DFT results

Formula, Case, Method, Remark, Average interatomic distance in the bonds that stretch [Å]
"SiO₂(101) (α-cristobalite, 4.9 single silanols/nm²)", "band of the antisymmetric C-H stretch of CH3 bonded to O (4 modes per cell) at the reacting site after the step O-Hf(OMe)3* → O-HfH(OMe)2* + H2C=O (earlier: Hf(OMe)4 monomer binds at O-H and loses OMe as MeOH), 1.6 nm² supercell", GGA-PBEsol, another conformer than in r2SCAN+rVV10; the product may have lower forms, 1.105